First-principles data

compound & symmetry & system & functional & remark & result \\
\hline
Si & No. 227 & V_Si at the core of an interstitial Frank partial dislocation, Burgers vector 1/3⟨111⟩, line along ⟨110⟩, fault plane (111), core structure: 5/7 ring, with every atom fourfold, one defect per 15.4 Å of line & r2SCAN & not checked against measurements & ε(+1/0) − E_VBM,bulk at the core 0.19 eV; bulk defect level (+1/0) above E_v 0.03 eV; bulk defect level (0/-1) above E_v 0.56 eV; bulk defect level (-1/-2) above E_v 0.70 eV \\
GaAs & No. 216 & silicon on the arsenic sublattice at the Ga-core 30° Shockley partial dislocation, Burgers vector 1/6⟨112⟩, line along ⟨110⟩, glide plane (111), core structure: glide set, with its core atoms paired along the line, one defect per 16.0 Å of line & r2SCAN & not checked against measurements; includes the potential of a charged line, which depends on the cell & ε(+1/-1) − E_VBM,bulk at the core 0.44 eV \\
SiC & No. 186 & Si_i at the Si core of the Frank partial (vacancy type), 4H polytype, b = 1/4[0001], ξ along ⟨11-20⟩, faulted (0001) plane, lowest-energy core among those searched, 12.3 Å line length per defect & r2SCAN & not checked against measurements & ε(+2/+1) − E_VBM,bulk at the core 0.85 eV; ε(+1/-2) − E_VBM,bulk at the core 1.45 eV; bulk defect level (+3/+2) above E_v 0.53 eV; bulk defect level (+2/0) above E_v 1.81 eV \\